DFT results

HSE06 with independent particles, at long wavelengths predicts that MoF3 in Pm-3m has a Δn(ω→0) (IPA on HSE06 bands) of 0.000 and an independent-particle refractive index n(λ → ∞) from the HSE06 band structure of 1.53. DFT-r2SCAN predicts that LaFe4P12 in Im-3 has a magnetization M of 0.0 μ_B/atom. DFT-HSE06 predicts that AcZnAsO in R-3m has a calculated lowest direct bandgap of 1.43 eV, a ρ of 7.60 g/cm3 and a decomposition energy ΔE_d (compound minus competing phases) of 37 meV per atom. HSE06+D3 predicts that Si2OS3 in P-31m has a magnetization M of 0.0 μ_B/atom. DFT-r2SCAN gives Ti4Sb2O in I4/mmm a ρ of 6.19 g/cm3, a decomposition energy ΔE_d (compound minus competing phases) of 80 meV per atom, an atomization energy per atom of 4.92 eV/atom and a Fermi-level density of states of 0.74 per eV per atom. DFT-r2SCAN gives Lu2Be2CoGaO8 in P2_1/c a magnetization M of 0.0 μ_B/atom. vdW-DF3-opt2 predicts that Ta2B2As in R-3m has a ΔE_f of -0.5 eV/atom. r²SCAN+rVV10 gives K2SrHgSb2 in Pmc21 a ΔE_f of -0.7 eV/atom. DFT-r2SCAN gives a tungsten monoboride(10-12) slab in P6_3/mmc (remark: perhaps lowered by a distortion) a surface energy σ of 2.3 J/m^2. r²SCAN+rVV10, for the best-conducting or the mean polarisation predicts that K4Ba3Bi7O21 in R-3m has a lowest plasmon resonance energy (max-conductivity or avg. polarization) of 1.62 eV. DFT-HSE06 predicts that YBiO3 in R-3 has a magnetization M of 0.0 μ_B/atom. AMSET without the carriers' screening of phonons (r²SCAN's bands fitted to HSE06's, with spin-orbit coupling) gives Ag2CdGeS4 in Pna21 a fraction of hole scattering due to polar phonons in the pure crystal at 900 K of 91 %, an AMSET peak σS² along the most favorable axis divided by σS² along the least favorable axis at equal p-type doping and 900 K of 1.8, a peak thermoelectric power factor (PF) for holes along the most favorable axis calculated with AMSET at 900 K of 4.8 μW/(cm K²), an AMSET-predicted p-type electrical conductivity at a carrier density of 10¹⁹ cm⁻³ and T = 900 K of 2 S/cm and a hole mobility at p = 10¹⁹ cm⁻³ and 900 K (AMSET) of 1 cm²/Vs. r²SCAN's bands fitted to HSE06's (with spin-orbit coupling) predicts that CuSbTeSe in R3m (temperature: 300, bands: hse06, doping: 20) has a band gap (+) or band overlap (−) of the band structure used, in HSE06 with SOC of 0.48 eV. DFT-r2SCAN predicts that Lu2IrB2 in P4/mbm has a magnetization M of 0.0 μ_B/atom. DFT-r2SCAN gives ScRh(BO3)2 in R-3 an absolute ratio of negative- to positive-Grüneisen mode contributions to thermal expansion at room temperature, calculated with r²SCAN of 4 % and a direction-averaged CLTE at room temperature (full QHA with r2SCAN) of 4.5 ppm/K. Boltzmann equation in r²SCAN+rVV10 gives Sr2BiI in R-3m (temperature: 300) a Tr(κ_L)/3 at room temperature from DFT (r2SCAN) and the Boltzmann transport equation of 1.05 W/m·K, a 300 K lattice thermal conductivity (LTC) in the lowest-κ direction from r2SCAN Boltzmann transport calculations of 0.87 W/m·K, a r2SCAN Boltzmann-transport lattice thermal conductivity anisotropy (highest/lowest direction) at room temperature of 1.32, an average phonon broadening relative to mode frequency at room temperature from the BTE with the r2SCAN functional of 3.49 % and a fractional contribution of intermode tunnelling to κ_ph at room temperature from the phonon Boltzmann equation in r2SCAN of 5.79 %.